DFT results

Within transition-state theory on optB88-vdW//r²SCAN+rVV10, MoCl5 adsorbed on a full inhibitor layer of (3-aminopropyl)triethoxysilane (bound by APTES + H* → SiC7H18NO2* + C2H6O; 1.4 per nm²), less one molecule per cell, on OH-terminated amorphous SiO<sub>2</sub> (4.1 OH nm⁻²) (1.45 nm² supercell, gas pressure 10 Pa) (remark: not checked against measurements; one patch of a glass that a learned potential made; the slab has a lower form; with estimated vibrations) is found to have a log10 θ<sub>eq</sub> of the intact molecule at 400 °C, neglecting reactions of -2.4.
Within transition-state theory on r²SCAN+rVV10, HfCl4 adsorbed on a full inhibitor layer of isopropanol (bound by iPrOH → C3H7O* + ½ H2; 4.0 per nm²) on bare W(110) (1.48 nm² cell, gas at 10 Pa) (remark: not checked against measurements; it binds more strongly between the inhibitors; rates may be too high at low temperature; with estimated vibrations) is found to have a log10 θ<sub>eq</sub> of the intact molecule at 250 °C, neglecting reactions of -9.8.
Dicarbonyl(cyclopentadienyl)(ethyl)ruthenium adsorbed on a full inhibitor layer of acetylacetone (enol) (bound by Hacac → C5H7O2* + ½ H2; 2.5 per nm²) on clean Ru(0001) (1.57 nm² supercell, gas pressure 10 Pa) was studied in transition-state theory on r²SCAN+rVV10 (remark: not checked against measurements; with estimated vibrations), where its log10 θ<sub>eq</sub> of the intact molecule at 250 °C, neglecting reactions equals -7.0.
Within transition-state theory on rev-vdW-DF2//r²SCAN+rVV10, Si2H6 adsorbed on a-Si<sub>3</sub>N<sub>4</sub> slab terminated by NH<sub>2</sub> (4.3 nm⁻²) and NH (4.3 nm⁻²) (1.16 nm² supercell, gas pressure 10 Pa) (remark: not checked against measurements; one patch of a glass that a learned potential made; the slab has a lower form) is found to have a log10 θ<sub>eq</sub> of the intact molecule at 250 °C, neglecting reactions of -8.1.
Tetrakis(dimethylamido)hafnium adsorbed on a full inhibitor layer of ethanol (bound by EtOH → C2H5O* + ½ H2; 5.9 per nm²) on clean Mo(110) (1.54 nm² supercell, gas pressure 10 Pa) was studied in transition-state theory on optB88-vdW//r²SCAN+rVV10 (remark: not checked against measurements; with estimated vibrations), where its log10 θ<sub>eq</sub> of the intact molecule at 250 °C, neglecting reactions equals -7.7.
MoOCl4 adsorbed on a full inhibitor layer of acetylacetone (enol) (bound by Hacac → C5H7O2* + ½ H2; 3.4 per nm²) on clean TiN (100) facet (1.78 nm² supercell, gas pressure 10 Pa) was studied in transition-state theory on rev-vdW-DF2//r²SCAN+rVV10 (remark: not checked against measurements; each molecule is taken to wait as the bound ion; its electronic state is in doubt; the adsorbed precursor is ionized, so this holds only at about one per cell; with estimated vibrations), where its log10 θ<sub>eq</sub> of the intact molecule at 400 °C, neglecting reactions equals 0.0.
Within transition-state theory on optB88-vdW//r²SCAN+rVV10, MoCl5 adsorbed on a full inhibitor layer of pivalic acid (bound by tBuCOOH + OH* → C5H9O2* + H2O; 3.6 per nm²), less one molecule per cell, on amorphous Al2O3 with 7.2 OH per nm² (1.11 nm² cell, gas at 10 Pa) (remark: not checked against measurements; one patch of a glass that a learned potential made; the slab has a lower form; with estimated vibrations) is found to have a log10 θ<sub>eq</sub> of the intact molecule at 400 °C, neglecting reactions of -5.9.
(cyclopentadienyl)tris(dimethylamido)hafnium adsorbed on a full inhibitor layer of hexanethiol (bound by HexSH + OH* → C6H13S* + H2O; 4.2 per nm²) on OH-terminated amorphous HfO<sub>2</sub> (6.7 OH nm⁻²) (1.19 nm² supercell, gas pressure 10 Pa) was studied in transition-state theory on ωB97M-V//r²SCAN+rVV10 (remark: not checked against measurements; one patch of a glass that a learned potential made; with estimated vibrations), where its log10 θ<sub>eq</sub> of the intact molecule at 250 °C, neglecting reactions equals -8.3.
H2O adsorbed on a full inhibitor layer of butylphosphonic acid (bound by BuPO3H2 + OH* → PC4H10O3* + H2O; 3.4 per nm²) on OH-terminated amorphous TiO<sub>2</sub> (4.1 OH nm⁻²) (1.46 nm² supercell, gas pressure 10 Pa) was studied in transition-state theory on ωB97M-V//r²SCAN+rVV10 (remark: r2SCAN+rVV10 missed its lab check on layers' densities and losses; one patch of a glass that a learned potential made), where its log10 θ<sub>eq</sub> of the intact molecule at 250 °C, neglecting reactions equals -6.5.
H2 adsorbed on a full inhibitor layer of (dimethylamino)trimethylsilane (bound by SiMe3(NMe2) + H* → SiC3H9* + C2H7N; 3.0 per nm²) on hydroxylated monoclinic ZrO2(-111), with 4.5 bridging OH per nm² (1.33 nm² cell, gas at 10 Pa) was studied in transition-state theory on r²SCAN+rVV10 (remark: this method missed its lab check on layers' densities and losses), where its log10 θ<sub>eq</sub> of the intact molecule at 250 °C, neglecting reactions equals -6.2.
PCl3 adsorbed on Si(100)-(2×1), with one Cl on each dimer atom (1.18 nm² cell, gas at 10 Pa) was studied in transition-state theory on ωB97M-V//r²SCAN+rVV10 (remark: not checked against measurements), where its log10 θ<sub>eq</sub> of the intact molecule at 250 °C, neglecting reactions equals -9.4.
Within transition-state theory on rev-vdW-DF2//r²SCAN+rVV10, trichloro(propyl)silane adsorbed on bare Cu(111) (0.88 nm² cell, gas at 10 Pa) (remark: this method missed its lab check on desorption) is found to have a log10 θ<sub>eq</sub> of the intact molecule at 250 °C, neglecting reactions of -8.2.